Simulation summary

## BaPbSn2F8, sheet
HSE03 results
calculated maximum gap around the Fermi energy: 5.140 eV
calculated electronic gap between occupied and empty levels: 5.140 eV

## Ga₂Al₄PAs₅ in Cm, Sb atom occupying an As lattice site (SbAs) (site 1 of 5), 1 out of 15
LDA results
remark: doubtful: it includes the strain energy of another functional's geometry
ΔE_sub: 0.86 eV

## GaAl2Sb3 in Imm2, (010) surface, 19.8 Å film
TPSS results
remark: doubtful: it includes the strain energy of another functional's geometry
surface energy γ: 0.57 J/m²

## AgBiO2 in C2/m, (010) surface, 8.8 Å film
PBEsol results
electron affinity χ: 3.46 eV